Calculated properties

Compound  Case  Functional  Remark  Result
the reaction Ru(hfac)2(CO)2* → Ru(hfac)(CO)2* + hfac* on Ru(0001) precovered with 23.9 B per nm²  1.59 nm² cell, hfac: hexafluoroacetylacetonate  harmonic transition-state theory on RPBE//rev-vdW-DF2  the surface itself rearranges; the search may have missed a lower arrangement of the layer; only an estimate, as no saddle converged; may be too fast, as any rise to the separated fragments isn't counted  log10 of the reaction probability per collision from the gas (300 °C) -21.8
reaction IrCp(CO)2* → Ir(CO)2* + (Cp)* on Ir(111) precovered with 3.7 NH per nm²  supercell area of 1.61 nm²  harmonic transition-state theory on r2SCAN+rVV10//rev-vdW-DF2  the same calculation in rev-vdW-DF2 missed its lab check on clean surfaces' barriers; the layer has a lower arrangement that the search missed; the search may have missed a lower arrangement of the layer; may be too fast, as any rise to the separated fragments isn't counted  log10 of the reaction probability per collision from the gas (300 °C, if the layer doesn't block it) 0.0
the reaction CH3OH* → CH3O* + H* on Mo(110) precovered with 8.9 Cl per nm²  1.12 nm² cell  harmonic transition-state theory on RPBE//rev-vdW-DF2  -  log10 of the reaction probability per collision from the gas (300 °C, if the layer doesn't block it) -18.2
conversion of surface-bound HCOOH to surface-bound HCOO and one H adatom on Rh(111) with acac preadsorbed at an areal density of 1.3 nm⁻²  1.57 nm² cell, acac: acetylacetonate  harmonic transition-state theory on r2SCAN+rVV10//rev-vdW-DF2  the same calculation in rev-vdW-DF2 missed its lab check on clean surfaces' barriers; any barrier to entering the layer is left out; the slab's lower magnetic state isn't used  log10 of the reaction probability per collision from the gas (300 °C, if the layer doesn't block it) 0.0